Q: What does non-SCC DFTB (tight binding) give for a (001)-oriented surface of stishovite (SiO2) (9.4-Å-thick slab)?
A: The specific surface energy is 2.36 J/m2.
In experiments on SiO2 (amorphous), the mean surface energy is 0.26 J/m² (siloxane (Si-O-Si) surface).

Q: What does DFT-r2SCAN give for the InSn2Te3 (11-20) surface (space group P-3m1) (8.8-Å-thick slab)?
A: The specific surface energy is 0.21 J/m2.